First-principles data

Al1 In4 P4 Sb1 (Imm2, no. 44) by WC → volume 26 Å³ per atom
TaVGe (Imma), -2.4% uniaxial strain along [100], other dimensions held by r2SCAN (remark: doubtful) → energy relative to the unstrained cell 9.109 meV/atom